First-principles data

low-density a-InGaZnO₄ model with ρ = 5.53 g·cm⁻³, Zn atom (neighbours O at 1.93, 1.96, 1.99 and 2.11 Å; H at 1.72 Å; nearest metal Ga at 2.67 Å; 1.72 Å from the defect) at interstitial H (charge 0; as H on metal; nearest metals Zn at 1.7 Å, Zn at 1.7 Å, Ga at 3.0 Å, Zn at 3.3 Å and In at 3.4 Å) by DFT (r2SCAN) (remark: a learned potential made the glass; the structure isn't a minimum in HSE06; the isotropic part lacks core polarization; this form is never the stable one in HSE06) => isotropic ⁶⁷Zn hyperfine coupling constant -41.8 MHz, principal ⁶⁷Zn HFCC (smallest in magnitude) -32.4 MHz, zinc-67 principal hyperfine parameter A of intermediate magnitude -33.2 MHz, largest-magnitude principal value of the ⁶⁷Zn hyperfine tensor -59.9 MHz
amorphous oxide of Ga and Zn in the atomic ratio 1:5, Zn atom (neighbours O at 1.92, 1.94, 1.96 and 2.02 Å; nearest metal Ga at 2.70 Å; 2.36 Å from the defect) at interstitial H (charge 0; as H on metal; nearest metals Zn at 1.7 Å, Zn at 1.7 Å, Zn at 2.4 Å, Ga at 3.0 Å and Ga at 3.3 Å) by LAK on r2SCAN geometries (remark: a learned potential made the glass; the isotropic part lacks core polarization; this form is never the stable one in HSE06) => isotropic ⁶⁷Zn hyperfine coupling constant -8.0 MHz, principal ⁶⁷Zn HFCC (smallest in magnitude) -7.4 MHz, zinc-67 principal hyperfine parameter A of intermediate magnitude -8.2 MHz, largest-magnitude principal value of the ⁶⁷Zn hyperfine tensor -8.4 MHz